We ran PBE+rVV10L on the (112̄0) facet of FeNiTe₂ (P3̄m1) (3.9 Å slab) (remark: doubtful: it includes the strain energy of another functional's geometry) and found that its specific surface energy is 0.4 J/m^2.
When the (0 1 0) facet of MnP-type palladium monosilicide (6.9 Å slab) is calculated with DFT-PBE, the specific surface energy is 1.3 J/m^2.
We ran BLYP on the (0001) facet of Cu₃Sn (P6₃/mmc) (4.3 Å slab) and found that its specific surface energy is 0.8 J/m^2.
We ran DFT-PBE on the (0 0 1) facet of NaHg (Cmcm) (5.3 Å slab) and found that its specific surface energy is 0.2 J/m^2.
We ran DFT-PBE on the (0 0 1) facet of rock-salt scandium nitride (Fm3̄m) (13.4 Å slab) (remark: doubtful: it includes the strain energy of another functional's geometry) and found that its specific surface energy is 1.1 J/m^2.
When the (110) surface of MoSi2-type Hf2Cu (I4/mmm) (11.0 Å film) is calculated with DFT (LDA), the specific surface energy is 2.2 J/m^2.
When the (1 1 0) facet of Heusler Co₂MnSi (7.9 Å slab) is calculated with DFT (r2SCAN) (remark: doubtful: it includes the strain energy of another functional's geometry), the specific surface energy is 2.5 J/m^2.
We ran DFT (LDA) on the (1 1 1) facet of L12 PtNi₃ (8.4 Å slab) (remark: doubtful: it includes the strain energy of another functional's geometry) and found that its specific surface energy is 2.7 J/m^2.